First-principles data

DFT (PBEsol) run on Sr4Al5Zn in Amm2 (remark: doubtful: it relaxed to a cell whose proportions differ from the given one's by over 8%) finished: volume = 27.8 Å3/atom
HSE12s run on In2GaSb3 in C2/c finished: calculated bandgap = 0.00 eV
DFT (PBEsol) run on CaPtAl4Ge2 in R-3m finished: volume = 19.6 Å3/atom
HSE06 hybrid DFT run on Ba2LaTaO6 in P2_1/c finished: lattice parameter a = 6.135 angstrom, cell parameter along the b axis = 6.092 angstrom, cell parameter along the c axis = 10.52 angstrom, ρ = 7.131 g/cm³, avg. NN distance r_NN = 2.177 angstrom, interaxial angle β in the conventional cell = 125.1 deg
WC run on CsRbReO4 in I-4 finished: net spin moment = 0.14 μB per atom
vdW-DF-cx+U+SOC run on L21 GdAg2In, +4.5% shear, axes [110] and [001] finished: net spin moment = 1.79 μB per atom
DFT (PBEsol) run on Ni2VTaO6 in R3 finished: calculated bandgap = 0.00 eV
HSE06 hybrid DFT run on YRh4Si6 in I-42m finished: electronic DOS in a window of about ±0.4 eV centered on the Fermi energy = 0.232 states/eV per atom
r2SCAN meta-GGA run on PtPd2NiGe4 in Pm, uniaxial strain ∥ [001]: +1.5% finished: electronic DOS in a window of about ±0.2 eV centered on the Fermi energy = 0.297 states/eV per atom, E_strain = 1.336 meV/atom, uniaxial tensile stress (negative in compression) = 1.862 GPa
DFT-LDA run on Cr7Si in Pm-3 finished: volume = 11.0 Å3/atom
DFT (PBEsol) run on Cs3Cl2Br in P-6m2, +0.8% uniaxial strain along [0001] finished: average electron effective mass = 0.40 m_0
DFT (PBEsol) run on K3TeO4F in P-43m finished: volume = 20.1 Å3/atom
DFT (PBEsol) run on ferruccite (NaBF4) in Cmcm, +1.2% uniaxial strain along [001] (remark: without LO-TO splitting) finished: highest optical phonon frequency at Γ = 1088 cm-1
DFT-LDA run on ordered Cs1.5Rb0.5IrClBr5 in Pmm2, external pressure of 2 GPa finished: calculated bandgap = 0.00 eV
r2SCAN meta-GGA run on Zr4InBi in Cmmm finished: distance from zirconium to the furthest atom in its first coordination sphere = 3.325 angstrom
DFT (PBEsol) run on Si3CoPt4 in C2/m, in the Fe3CoPt4 lattice finished: avg. NN distance r_NN = 2.414 angstrom, mean distance d_avg of the 12 nearest atoms from the Si site = 2.689 angstrom